Cu_4/hydroxylated α-Al2O3(0001) with 15.3 μ-OH per nm², unreacted with the surface by HSE06+D3(BJ)//r²SCAN+rVV10 (remark: the same calculation in r2SCAN+rVV10 missed its lab check; the flat form isn't level) -> energy of the heaped or upright form less the flat-lying form -0.83 eV
graphene-supported Pt_4 cluster, unreacted with the surface by r²SCAN+rVV10 (remark: this method missed its lab check; the flat form may be barely stable, or a saddle) -> energy of the heaped or upright form less the flat-lying form -1.77 eV